Computed values

r²SCAN gives a Si vacancy with added 3 H near the interface of SiO2 on the polar faces of 4H-SiC (in the 4H-SiC, 3.2 Å away from interface 1 with SiO₂, Si face (0001)) (remark: one site in one model; the defect moves or rebonds away from this site; not checked against measurements) a binding energy (positive if bound) relative to 3 separate atoms of interstitial H 7.0 Å into the 4H-SiC (Fermi level at the VBM of 4H-SiC) of 5.99 eV.